Calculated properties

crystal, space group, system, theory, remark, result
InAs, -, "point defect F_As, defect charge +2, F relaxes away from the ideal site", r2SCAN meta-GGA, "the host's gap nearly or wholly closes in this functional; rough, as a distortion around the defect is nearly unstable", smallest eigenvalue of the on-site force-constant matrix of F 1.2 eV/Å²; middle eigenvalue of the on-site force-constant matrix of F 2.4 eV/Å²; on-site force constant of F along the stiffest direction 6.0 eV/Å²
BN, F-43m, "interstitial F, charge -1", r2SCAN meta-GGA, -, F self-force constant (same in all directions) 30.5 eV/Å²
GaN, -, "point defect F_N, charge state +2", GGA-PBEsol, -, smallest eigenvalue of the on-site force-constant matrix of F 3.5 eV/Å²; middle eigenvalue of the on-site force-constant matrix of F 3.6 eV/Å²; on-site force constant of F along the stiffest direction 3.6 eV/Å²
MgO, -, "point defect F_i, charge state -1", r2SCAN meta-GGA, -, F self-force constant (same in all directions) 22.2 eV/Å²
bixbyite In2O3, Ia-3, "F on O's site, charge +1", HSE06 hybrid DFT, -, smallest eigenvalue of the on-site force-constant matrix of F 3.4 eV/Å²; middle eigenvalue of the on-site force-constant matrix of F 4.5 eV/Å²; on-site force constant of F along the stiffest direction 9.1 eV/Å²
alpha-BeO, -, "point defect F_O, charge state +1", r2SCAN meta-GGA, -, smallest eigenvalue of the on-site force-constant matrix of F 8.2 eV/Å²; middle eigenvalue of the on-site force-constant matrix of F 8.5 eV/Å²; on-site force constant of F along the stiffest direction 8.5 eV/Å²
4H-SiC, -, "point defect F_C, 4H structure, F displaced from the hexagonal carbon site on relaxation, defect charge -1", r2SCAN meta-GGA, -, smallest eigenvalue of the on-site force-constant matrix of F 3.4 eV/Å²; middle eigenvalue of the on-site force-constant matrix of F 6.2 eV/Å²; on-site force constant of F along the stiffest direction 24.9 eV/Å²
Si, -, "point defect F_i, charge state -1", r2SCAN meta-GGA, -, F self-force constant (same in all directions) 2.3 eV/Å²
zinc-blende BP, -, "point defect F_P, charge state +1, 1 unpaired electron, off-center F", GGA-PBEsol, "from a small supercell, whose images affect the defect strongly", smallest eigenvalue of the on-site force-constant matrix of F 2.9 eV/Å²; middle eigenvalue of the on-site force-constant matrix of F 2.9 eV/Å²; on-site force constant of F along the stiffest direction 16.5 eV/Å²
GaInZnO4, "R3m, #160", "point defect F_i, ordered structure, -1 charge state", r2SCAN meta-GGA, -, smallest eigenvalue of the on-site force-constant matrix of F 4.6 eV/Å²; middle eigenvalue of the on-site force-constant matrix of F 21.5 eV/Å²; on-site force constant of F along the stiffest direction 21.5 eV/Å²
α-Al2O3, R-3c, "F on O's site, charge +1", r2SCAN meta-GGA, -, smallest eigenvalue of the on-site force-constant matrix of F 6.8 eV/Å²; middle eigenvalue of the on-site force-constant matrix of F 9.3 eV/Å²; on-site force constant of F along the stiffest direction 12.3 eV/Å²
wurtzite InN, P63mc, "F on N's site, charge +2", GGA-PBEsol, the host's gap nearly or wholly closes in this functional, smallest eigenvalue of the on-site force-constant matrix of F 2.3 eV/Å²; middle eigenvalue of the on-site force-constant matrix of F 2.5 eV/Å²; on-site force constant of F along the stiffest direction 2.5 eV/Å²
GaAs, -, "point defect F_As, neutral, F relaxed off-center, resembling a vacancy-interstitial pair", HSE06 hybrid DFT, -, smallest eigenvalue of the on-site force-constant matrix of F 1.6 eV/Å²; middle eigenvalue of the on-site force-constant matrix of F 2.8 eV/Å²; on-site force constant of F along the stiffest direction 6.3 eV/Å²